When interstitial H in the Rh(100) subsurface (1.7 × 10¹⁴ H atoms/cm², most stable position in the 2.15–4.3 Å depth range) is calculated with RPBE on rescaled rev-vdW-DF2 geometries, the hydrogen absorption energy E_abs referenced to gas-phase 1/2 H2 (negative values are exothermic) is 0.36 eV.